Computed values

a free-standing (100) film of 8 cation layers cut from tetragonal (P42/nmc) Hf0.5Zr0.5O2, indexed on a 3.6 × 3.6 × 5.2 Å cell, Hf and Zr in alternate planes, with 3 NH3 taken up on each face per 37 Å² cell by r2SCAN+rVV10 (remark: not checked against measurements; the bare film is only metastable; some molecules are loosely bound and turn easily; sensitive to the arrangement of H) => ionisation potential shift relative to the clean slab (measured from the bulk valence band maximum, averaged over the two faces) -1.72 eV